SiH3SiH2 adsorbate on a Sc/Si-terminated ScSi(010) slab (bulk axes c < a < b) / rev-vdW-DF2 (remark: this method missed its lab check) / formation energy (against SiH4(g) and H2(g)): -1.70 eV
freestanding (100)-oriented nonpolar Pbcn HfO2 thin film with a thickness of 6 cation layers, 1 O replaced with 1 NH per face per 30 Å² surface unit cell, indices based on a 4.9 × 5.7 × 5.2 Å unit cell / HSE06 on r²SCAN+rVV10 geometries (remark: this method missed its lab check; sensitive to the arrangement of H; the k-mesh can miss a band edge) / ionisation energy (from the bulk band edge, mean of both faces): 7.67 eV
CsCl-type AlRu, r2SCAN-optimized geometry / LAK + Boltzmann transport with a constant relaxation time (remark: the same calculation in r2SCAN missed its lab check on Hall coefficients for a constant mean free path) / ordinary weak-field Hall coefficient at 295 K (negative if electron-like): 1.15 ×10⁻¹⁰ m³/C
Ru (space group P63/mmc, #194), O(i) center, P_O2 = 1 bar, solid solution only, compounds not considered / r²SCAN+rVV10 on rescaled r²SCAN geometries (remark: the same calculation in r2SCAN missed its lab check on heats of solution) / log10 of the solubility in O atoms per host atom (100 °C): -20.5 / log10 of the solubility in O atoms per host atom (400 °C): -13.5 / log10 of the solubility in O atoms per host atom (800 °C): -10.2
polar o-ZrO2 co-doped with cation-site Gd (6.25%) and anion-site F (3.12%), σ = 0, Zr30Gd2O62F2 SQS (one configuration), homogeneous P reversal through Pbcm, O anions traversing the metal planes / DFT (r2SCAN) (remark: not checked against measurements) / switching barrier: 146.5 meV per formula unit / energy of the reversed state relative to the start, with the dopants left in place: 5.5 meV per formula unit / spontaneous polarization (half the charge switched along c): 67.0 μC/cm²
SiO2/4H-SiC (polar faces), C atom (bonded to 1 C at 1.30 Å and 2 Si at 1.83 Å; bonded to the added C; 6.1 Å into the 4H-SiC from the interface at the C face (000-1) of 4H-SiC) at interstitial C (charge +1; spin moment 1 μB; 5.3 Å into the 4H-SiC from the interface at the C face (000-1) of 4H-SiC) in a stack / hybrid DFT (HSE06) (remark: one small model of the interface) / intrinsic-atomic-orbital (IAO) charge of C (ground state): -0.38 e
amorphous In-Ga-Zn oxide (In:Ga:Zn = 2:1:1), O atom (neighbours Ga at 1.86 Å (which has 5 O), Zn at 1.87 Å (4 O), In at 2.05 Å (5 O); 2.51 Å from the defect) at an O vacancy (charge +2; the missing O was bonded to 2 In and 2 Zn; nearest metals Zn at 2.2 Å, Zn at 2.4 Å, In at 2.5 Å, In at 2.7 Å and Ga at 2.9 Å) / r²SCAN with a full core hole (remark: such values missed their lab check; a learned potential made the glass; includes a lasting rearrangement of the glass) / shift of the onset of the O K-edge absorption (relative to the same atom without the defect): 0.41 eV / shift of the centroid of the O K-edge absorption (relative to the same atom without the defect): 0.32 eV
amorphous In-Ga-Zn-O (In:Ga:Zn = 1:1:4), Zn atom (with a share of the trapped electrons; neighbours O at 1.98, 2.03 and 2.03 Å; nearest metal Zn at 2.52 Å; 1.76 Å from the defect) at an O vacancy (charge 0; the missing O was bonded to 4 Zn; nearest metals Zn at 1.5 Å, Zn at 1.8 Å, Zn at 1.9 Å, Zn at 3.2 Å and Zn at 3.3 Å) / HSE06 on r²SCAN geometries (remark: such values missed their lab check; a learned potential made the glass) / quadrupole coupling C_Q of ⁶⁷Zn: 12.7 MHz / field-gradient asymmetry η: 0.57
monoclinic ZrO2, space group P21/c, with Sn substituted on 12.5% of the cation sublattice, 0 GPa, Zr28Sn4O64 quasirandom supercell, single configuration / DFT (r2SCAN) / mean static permittivity (at fixed strain): 20.0 / lowest principal static permittivity (at fixed strain): 16.2 / middle principal static permittivity (at fixed strain): 20.6 / highest principal static permittivity (at fixed strain): 23.3
sinoite (N2OSi2), Cu(Si) center, charge -1, spin 1, about C1 symmetry, nucleus: Si with 1 O at 1.63 Å and 3 N at 1.69 to 1.74 Å, 3.14 Å from the atom with the most spin / hybrid DFT (HSE06) / net spin on the atom (in its Voronoi cell): 0.005 electrons / net s spin on the atom (in its PAW sphere): -0.001 electrons / net p spin on the atom (in its PAW sphere): -0.001 electrons / net d spin on the atom (in its PAW sphere): 0.004 electrons
Ir thermal ALD on Ir(111) with IrCl3 as the precursor and Zn(C2H5)2 as the co-reactant, doses: 10 Pa for 2 s then 100 Pa for 10 s, with 5 s purges / a mean-field microkinetic model on optB88-vdW//rev-vdW-DF2 (worse than guessing on published processes) (remark: this model missed its lab check; self-limited growth, with solid C favoured) / net Ir growth per cycle (200 °C): 14 atoms/nm²
4H-SiC(0001):H (one H on every first-layer Si), surface Si atom (bonded to 3 C, and to O of the adsorbate; level with the adsorbate-free surface's top heavy atom; one of 2 alike) beside reacted O2 (split into 2 × OH (with H from the slab, on Si)), 1.02 nm⁻² coverage / r²SCAN ΔSCF on r²SCAN+rVV10 geometries (remark: other products may be lower) / core-level Si 2p3/2 binding energy (from the vacuum level of the adsorbate-free surface, calibrated to one measured line): 105.94 eV / core-level Si 2p3/2 binding-energy shift (relative to the substrate's own line): 0.31 eV / initial-state part of the Si 2p3/2 shift (relative to the substrate's own line): -0.08 eV / final-state (screening) part of the Si 2p3/2 shift (relative to the substrate's own line): 0.39 eV
cyclo[CH(CH2CH3)CH2CH2CH2CH2] adsorbed on Ru/Si-terminated CsCl-type RuSi(110) / detailed balance with unit sticking on optB88-vdW//rev-vdW-DF2 (remark: the same calculation in rev-vdW-DF2 missed its lab check on binding energies) / log10 of the desorption rate constant in s⁻¹ (200 °C): 8.4 / log10 of the desorption rate constant in s⁻¹ (300 °C): 10.0 / log10 of the desorption rate constant in s⁻¹ (400 °C): 11.0
orthorhombic B2Mo2Ni, relaxed using the r2SCAN functional, a the shortest axis and c the longest / LAK + Boltzmann transport with a constant mean free path (remark: the same calculation in r2SCAN missed its lab check) / apparent carrier density from the size of the mean Hall coefficient at 295 K: 10.6 ×10²² cm⁻³ / Hall mobility at 295 K per nm of mean free path: 0.346 cm²/(V s)
Ni(111) with adsorbed CH3C(O)NC / rev-vdW-DF2 (remark: this method missed its lab check) / formation energy (against CH4(g), NH3(g), H2O(g) and H2(g)): 3.42 eV
Cr at the Cu/β-Si3N4 coincidence phase boundary, (111) plane of Cu against (0001) plane of β-Si3N4, Γ = 1/0.50 atoms/nm², 9:1 interface supercell, twisted by 0°, Si3N4 lattice strained -0.3% and -0.3% / DFT (r2SCAN) (remark: this method missed its lab check; an idealized interface, with no sites tried inside the Si3N4; the conductor would break within itself first; the fracture surfaces are metastable; includes a transfer of charge that parted faces wouldn't have) / Rice-Wang change in the work of separation per solute atom (negative if embrittling) (solute on the Si3N4 fracture surface): -0.39 eV / change in the work of separation per area (solute on the Si3N4 fracture surface): -0.13 J/m²
low-density a-InGaZnO4 (ρ = 5.24 g/cm³), O atom (neighbours Ga at 1.83 Å (which has 4 O), Ga at 1.89 Å (4 O), Zn at 1.94 Å (4 O)), undefected host, quenched structure no. 4 / HSE06 ΔSCF on r²SCAN geometries (remark: not checked against measurements; a learned potential made the glass) / core-level O 1s binding-energy shift (relative to its element's mean in the defect-free film): 0.07 eV
Pt4 cluster adsorbed on monolayer WSe2, most stable cluster geometry obtained, surface reaction not included / DFT-PBEsol (remark: the same calculation in r2SCAN+rVV10 missed its lab check; the program warned about an electronic state) / binding energy per atom against free atoms (positive if bound): 4.10 eV
CHC adsorbed on Rh(211), simulation cell of 1.07 nm² in the surface plane / rev-vdW-DF2 / work function (7.5 per nm²): 4.09 eV / mean Bader charge per adsorbate (7.5 per nm²): -0.47 e
amorphous In-Ga-Zn oxide (In:Ga:Zn = 1:3:6), Zn atom (bonded to 4 O; 3.15 Å from the defect) at interstitial H (charge -1; as H on metal; nearest metals Zn at 1.7 Å, In at 1.9 Å, Zn at 2.8 Å, Zn at 2.9 Å and Zn at 3.2 Å) / LAK on r²SCAN geometries (remark: such values missed their lab check; a learned potential made the glass; usually not the lowest form at this charge) / quadrupole coupling C_Q of ⁶⁷Zn: 27.7 MHz
amorphous In-Ga-Zn-O (In:Ga:Zn = 1:3:2), 96 O atoms, undefected host, quenched structure no. 7 / r²SCAN with semicore states (remark: such values missed their lab check; a learned potential made the glass) / mean size of the quadrupole coupling C_Q of ¹⁷O (over all): 4.28 MHz / mean size of the quadrupole coupling C_Q of ¹⁷O (over the 70 bonded to 3 metals): 4.95 MHz / mean size of the quadrupole coupling C_Q of ¹⁷O (over the 25 bonded to 4 metals): 2.34 MHz
dried amorphous SiO2 substrate with exposed, strained silicon sites and 1.4 × 10¹⁴ free OH groups per cm², C atom (in C5H13AlO; bonded to 3 H and C; one of 2 alike) of reacted AlMe2(OiPr) (inserted into a surface Si-O bond), 0.69 nm⁻² coverage / PBEsol ΔSCF on r²SCAN+rVV10 geometries (remark: not checked against measurements; one small patch, and a learned potential made the glass; the surface is metastable, as it has a lower form; other products may be lower) / core-level C 1s binding-energy shift (relative to C bonded to 3 H and C in gaseous AlMe2(OiPr)): 0.80 eV
gas-phase ligand exchange Cu(Me-amd) + Zn(C2H5)2 → Cu(C2H5) + Zn(Me-amd)(C2H5), Me-amd: N,N'-dimethylacetamidinate / collision-limit rate theory on PW6B95-D3(BJ)//ωB97X-D3(BJ) (remark: not checked against measurements; no saddle was found, and the real rate may be far lower; the pair may be trapped as a complex) / log10 of an upper bound on the rate constant in cm³ molecule⁻¹ s⁻¹ (100 °C, high-pressure limit): -9.6 / log10 of an upper bound on the rate constant in cm³ molecule⁻¹ s⁻¹ (200 °C, high-pressure limit): -9.5 / log10 of an upper bound on the rate constant in cm³ molecule⁻¹ s⁻¹ (300 °C, high-pressure limit): -9.5 / log10 of an upper bound on the rate constant in cm³ molecule⁻¹ s⁻¹ (400 °C, high-pressure limit): -9.4
neutral Sr atom interacting with a neutral Y atom in vacuum, lowest electronic state found, head-on collision, vs. center-of-mass energy / scalar-relativistic MP2 (remark: not checked against measurements; less sure, as one determinant describes the pair poorly) / distance of closest approach (at 1 eV): 2.738 Å / distance of closest approach (at 3 eV): 2.297 Å / distance of closest approach (at 10 eV): 1.844 Å